Computed values

BaLi4Bi2 (space group R-3m) was studied in SCAN+rVV10, where its ΔHf equals -0.78 eV per atom.

Within r2SCAN+D3(BJ), Sc2CF2 (space group R-3m) is found to have a ΔHf of -2.73 eV per atom.

Ru6AlSi (space group P4/mmm) was studied in r2SCAN-L, where its ΔHf equals 0.04 eV per atom.

Within OFR2, Mg3Se2Te (space group P3m1) is found to have a ΔHf of -1.16 eV per atom.

Mn2IrCo2PtAl2 (space group P-4m2) was studied in AM05, where its ΔHf equals -0.47 eV per atom.

BaTiS4 (space group C2/c) was studied in LDA (remark: doubtful: it includes the strain energy of another functional's geometry), where its ΔHf equals -1.42 eV per atom.

HfPt2SSe5 (space group P3m1) was studied in HSE06 (remark: doubtful: it includes the strain energy of another functional's geometry), where its ΔHf equals -0.82 eV per atom.

Ti4SiC2N3 (space group R3m) was studied in RPA@r2SCAN, where its ΔHf equals -1.08 eV per atom.

Within r2SCAN-L, Fe2Ni7 (space group P-62m) (remark: doubtful: it includes the strain energy of another functional's geometry) is found to have a ΔHf of 0.00 eV per atom.

Within r²SCAN, Ti4CuAl5 (space group P4/mmm) is found to have a ΔHf of -0.42 eV per atom.

C8H6Br2N2 (space group Pca2_1) was studied in rev-vdW-DF2 (remark: doubtful: it includes the strain energy of another functional's geometry), where its ΔHf equals -0.05 eV per atom.

Within PET-OMat-S (machine-learned potential), In3Al2P2Sb3 (space group R3m) is found to have a ΔHf of -0.16 eV per atom.

Within PBEsol, ScCu4Sb2 (space group P4_2/mnm) is found to have a ΔHf of -0.21 eV per atom.

Within optB88-vdW, C14H20MnN2O10 (space group P-1) is found to have a ΔHf of -0.59 eV per atom.

Within PET-OMat-S (machine-learned potential), Ni2FeGaN (space group P4/mmm) is found to have a ΔHf of -0.19 eV per atom.

PdIn2 (space group I4/mcm) was studied in PBEsol, where its ΔHf equals -0.42 eV per atom.

Within HSE06, ZnIr2Ge (space group Fm-3m) (remark: doubtful: it includes the strain energy of another functional's geometry) is found to have a ΔHf of -0.33 eV per atom.

Within MS-B86bl, Y3Ni3Zn2N2 (space group R-3m) (remark: doubtful: it includes the strain energy of another functional's geometry) is found to have a ΔHf of -0.32 eV per atom.

MnCu2B4 (space group Immm) was studied in MACE-MPA-0 (machine-learned potential) (remark: doubtful: it relaxed to a cell whose proportions differ from the given one's by over 8%), where its ΔHf equals 0.07 eV per atom.

Within TM, Sn3Te4 (space group R-3m) (remark: doubtful: it includes the strain energy of another functional's geometry) is found to have a ΔHf of -0.26 eV per atom.

C10H10F6IN2P (space group C2/m) was studied in rVV10, where its ΔHf equals -0.71 eV per atom.

Within LDA, WRu2Zn (space group P4/mmm) is found to have a ΔHf of -0.06 eV per atom.

Within vdW-DF2, SrRhCoSnSi (space group Imm2) is found to have a ΔHf of -0.48 eV per atom.

Within MACE-MPA-0 (machine-learned potential), Hf3Zr2In3 (space group Immm) is found to have a ΔHf of -0.18 eV per atom.